IMoNbTe₃ (C2/m, #12) by hybrid DFT (HSE06) -> calculated bandgap 0.00 eV
Al₂₄Ge₄O₄₈SnTc (C2, #5) by hybrid DFT (HSE06) -> calculated bandgap 3.19 eV
As₃Be₂SbSi₂ (P1, #1) by hybrid DFT (HSE06) -> calculated bandgap 1.43 eV
Ca2AlTaO6 (P21/c) by hybrid DFT (HSE06) -> calculated bandgap 5.88 eV
Na₂O₁₃Si₆ (Aea2, #41) by hybrid DFT (HSE06) -> calculated bandgap 6.70 eV
Ag₂Eu₃ (R3̄, #148) by DFT (r2SCAN) -> calculated bandgap 0.00 eV
half-Heusler MgNiSb by hybrid DFT (HSE06) -> calculated bandgap 0.00 eV
S₂Si (P2₁/c, #14) by hybrid DFT (HSE06) -> calculated bandgap 4.51 eV